{"formula": "NaAg6Al6", "sg": "Immm", "xc": "r²SCAN, with a core hole", "mean E_B(Al 2p3/2) with the core hole included [eV]": 72.80, "maximum Al 2p3/2 BE difference between sites [eV]": 0.03}
{"formula": "Na2Zn16Al", "sg": "R3m", "xc": "r²SCAN, with a core hole", "mean E_B(Al 2p3/2) with the core hole included [eV]": 72.67, "maximum Al 2p3/2 BE difference between sites [eV]": 0.00}